When Si(OH)$_{3}$–OSiH$_{3}$ + H2O (aqueous Si–O cleavage assisted by H$_{3}$PO$_{4}$, SiO$_{2}$ cluster model) (plus 3 explicit H2O, etchant conc. 1 M, proceeding associatively) is calculated with ωB97M-V/C-PCM//B3LYP-D4 (remark: this method missed its lab check; the change with temperature is unreliable), the log10 of the Eyring rate per bond in s⁻¹ (80 °C, 1 mol/L of etchant) is -1.9 and the log10 of the Eyring rate per bond in s⁻¹ (160 °C, 1 mol/L of etchant) is -1.3.

When the aqueous cleavage of the Si-O bond of Si(OSi(OH)3)2(OH)-OSi(OH)3 (a cluster model of SiO2) by water (+3 explicit H2O, pure H2O, associative) is calculated with LC-ωPBE-D3(BJ)/SMD//B3LYP-D4 (remark: this method missed its lab check; the change with temperature is unreliable), the log10 of the Eyring rate per bond in s⁻¹ (80 °C, in pure water) is -0.9 and the log10 of the Eyring rate per bond in s⁻¹ (160 °C, in pure water) is -0.4.

We ran PBE0-D3(BJ)/SMD//B3LYP-D4 on Si–Si scission by OH⁻(aq) at SiH(OH)-Si in a Si(100) cluster model (edge site, H-terminated Si10 cage) (plus 3 explicit H2O, etchant conc. 1 M, proceeding associatively) (remark: this method missed its lab check; the change with temperature is unreliable) and found that its log10 of the Eyring rate per bond in s⁻¹ (80 °C, 1 mol/L of etchant) is 2.9.

When Si(OH)$_{3}$–CH$_{3}$ + HF$_{2}$⁻(aq) (Si–C cleavage, low-k SiCOH cluster model) (plus 3 explicit H2O, etchant conc. 1 M, proceeding associatively) is calculated with r2SCAN-D4/SMD//B3LYP-D4 (remark: this method missed its lab check; the change with temperature is unreliable; B3LYP-D4 and ωB97M-V disagree, so the saddle may be misplaced), the log10 of the Eyring rate per bond in s⁻¹ (80 °C, 1 mol/L of etchant) is -9.1.

When the aqueous cleavage of the Si-N bond of Si(NH2)3-NH2 (a cluster model of silicon nitride) by water (helped by NH4⁺) (3 further explicit waters, etchant at 1 mol/L, associative path) is calculated with ωB97M-V/C-PCM//B3LYP-D4 (remark: this method missed its lab check; the change with temperature is unreliable; ωB97M-V's Si-N barriers are far below those from measured etch rates), the log10 of the Eyring rate per bond in s⁻¹ (80 °C, 1 mol/L of etchant) is 3.8.

When the aqueous cleavage of the Si-O bond of Si(OH)F2-OSiH3 (a cluster model of SiO2) by HF with HCl (3 further explicit waters, etchant at 1 mol/L, its parts already together, associative path) is calculated with ωB97M-V/C-PCM//B3LYP-D4 (remark: this method missed its lab check; the change with temperature is unreliable), the log10 of the Eyring rate per bond in s⁻¹ (80 °C, 1 mol/L of preassociated etchant) is 3.4.

When the aqueous cleavage of the Si-O bond of Si(OSiH3)2F-OSiH3 (a cluster model of SiO2) by F⁻ with NH4⁺ (3 further explicit waters, etchant at 1 mol/L, its parts already together, associative path) is calculated with ωB97M-V/C-PCM//B3LYP-D4 (remark: this method missed its lab check; the change with temperature is unreliable), the log10 of the Eyring rate per bond in s⁻¹ (80 °C, 1 mol/L of preassociated etchant) is -0.7.

When the aqueous cleavage of the Si-O bond of Si(OH)F2-OSiH3 (a cluster model of SiO2) by water (helped by NH4⁺) (plus 3 explicit H2O, etchant conc. 1 M, proceeding associatively) is calculated with PBE0-D3(BJ)/SMD//B3LYP-D4 (remark: this method missed its lab check; the change with temperature is unreliable), the log10 of the Eyring rate per bond in s⁻¹ (80 °C, 1 mol/L of etchant) is 3.7.

We ran PBE0-D3(BJ)/SMD//B3LYP-D4 on the aqueous cleavage of the In-O bond of In(OH)2(H2O)-OZn(OH)(H2O)2 (a cluster model of an oxide of In, Ga, Zn or Sn, such as IGZO or ITO) by H2O2 (keeping its O-O bond) (3 further explicit waters, etchant at 1 mol/L, a path on which the metal first binds the new group) (remark: this method missed its lab check; the change with temperature is unreliable; the metal has fewer neighbors than in many solids, so may react far more easily than its film; the metal may hold too few waters; ωB97M-V's barriers on metals are below measured ones; forms with a further bridge, which can be much lower, were left out) and found that its log10 of the Eyring rate per bond in s⁻¹ (80 °C, 1 mol/L of etchant) is 6.7.

We ran ωB97M-V/C-PCM//B3LYP-D4 on the aqueous-phase hydrolysis of the Si-O linkage by water in the SiF$_{3}$-OSi(OH)$_{3}$ cluster representing SiO$_{2}$ (+3 explicit H2O, pure H2O, associative) (remark: this method missed its lab check; the change with temperature is unreliable) and found that its log10 of the Eyring rate per bond in s⁻¹ (80 °C, in pure water) is 5.6 and its log10 of the Eyring rate per bond in s⁻¹ (160 °C, in pure water) is 5.1.

When aqueous-phase silicon–nitrogen bond hydrolysis assisted by HF in silicon nitride modeled as the Si(OH)$_{3}$-N(SiH$_{3}$)$_{2}$ cluster (plus 3 explicit H2O, etchant conc. 1 M, proceeding associatively) is calculated with PBE0-D3(BJ)/SMD//B3LYP-D4 (remark: this method missed its lab check; the change with temperature is unreliable; ωB97M-V's Si-N barriers are far below those from measured etch rates), the log10 of the Eyring rate per bond in s⁻¹ (80 °C, 1 mol/L of etchant) is -1.5.

When the aqueous cleavage of the Al-N bond of [Al(OH)3-NH2]⁻ (a cluster model of AlN in an alkali) by HF with H3O⁺ (microsolvated by 3 additional H2O, c(preassociated etchant) = 1 mol/L, entering ligand first adds to the metal center) is calculated with PBE0-D3(BJ)/SMD//B3LYP-D4 (remark: this method missed its lab check; the change with temperature is unreliable; the metal has fewer neighbors than in many solids, so may react far more easily than its film; the metal may hold too few waters; ωB97M-V's barriers on metals are below measured ones), the log10 of the Eyring rate per bond in s⁻¹ (80 °C, 1 mol/L of preassociated etchant) is 9.3.